When MgScIr4 (space group F-43m) (on the lattice of MgYIr4) is calculated with r2SCAN, the compression modulus is 187 GPa. When CoNi2Sn8 (space group No. 2) is calculated with PBEsol, the compression modulus is 82 GPa. When Ca4P2HBr (space group No. 166) is calculated with PBEsol, the compression modulus is 34 GPa. We ran SevenNet-0 (machine-learned potential) on K2ZnH4 (space group I4/mmm) and found that its compression modulus is 26 GPa. We ran SevenNet-0 (machine-learned potential) on MgAg5 (space group C2/m) and found that its compression modulus is 82 GPa. We ran PBEsol on BiOF (space group No. 166) and found that its compression modulus is 82 GPa. We ran PET-OMAD-S+D3(BJ) (machine-learned potential) on Zr4SnS10 (space group C2/m) and found that its compression modulus is 47 GPa. When Mg2HgS2Te (space group No. 44) (at the lattice parameters of Cd2HgS2Te) is calculated with PBEsol, the compression modulus is 39 GPa. When HfPtGe (space group P63mc) is calculated with PET-MAD-S 1.6 (machine-learned potential), the compression modulus is 153 GPa. When HfTa3Si2C6 (space group No. 156) is calculated with PET-OMAD-S (machine-learned potential), the compression modulus is 199 GPa. We ran r2SCAN on K2Ru4As3P (space group Amm2) and found that its compression modulus is 41 GPa. When Hf3NbN (space group Pm-3m) is calculated with PET-OMat-S (machine-learned potential), the compression modulus is 161 GPa.